Calculated properties

compound & space group & case & theory & remark & result \\
\hline
α-SnS & Pnma & Br substituting for S, under +2.4% of biaxial strain in the (100) plane, 1 in 16 & LDA & doubtful: it includes the strain energy of another functional's geometry & substitution energy 0.08 eV \\
molybdenum monoarsenide (MoAs) & I41md & (110) face, t_film = 5.9 Å & PBE & - & work function φ 4.48 eV \\
β-gallium monosulfide & - & Ge dopant on a Ga site, +0.8% (0001) epitaxial strain, dopant fraction 1/16 & PBE+D3(BJ) & doubtful: the moment doesn't fit the electron count, so bands are partly filled on this k-mesh & M_tot per cell 0.555 μ_B; largest single-site spin moment (m_max) 0.075 μ_B \\
Ga2GeSiO7 & Cm & - & SevenNet-l3i5 (machine-learned potential) & - & V/N 11.4 Å³/atom \\